Simulation summary

Compound	Space group	System	Method	Calculated bandgap [eV]
AgZn₂InSe₄ (silver zinc indium selenide)	I4̄2m	(001)-plane biaxial strain: -4.5%	SCAN0	2.31
Ca₂ZnSnN (calcium zinc tin nitride)	P4/mmm	-	hybrid DFT (HSE06)	0.00
NbVIr2	P4/mmm	-	DFT-PBEsol	0.00
SnGeSTe	Cm	-	CAM-B3LYP	2.82